| crystal | symmetry | theory | result | measured |
|---|---|---|---|---|
| rock-salt RbCl | Fm-3m | PBE+D3 | Hill shear modulus 7.20 GPa; E_Hill 18.21 GPa; stiffness matrix element C11 30.01 GPa; stiffness matrix element C12 4.36 GPa; stiffness matrix element C44 4.79 GPa | shear modulus 7.5 GPa (cubic, 293 K, polycrystalline average calculated from single-crystal elastic data), Young's modulus 19.73 GPa (NaCl structure, polycrystal, 298 K, Voigt-Reuss-Hill average of single-crystal constants, from single-crystal elastic constants), C11 36.1 GPa (single crystal, 300 K), C12 6.15 GPa (NaCl structure, single crystal, 298 K, adiabatic, ultrasonic), C44 4.7 GPa (cubic, 298 K) |
| InS | P63/mmc, hexagonal | GW (G0W0@PBE) | calculated minimum direct band gap 1.466 eV | InS (β, orthorhombic): smallest direct gap 2.58 eV |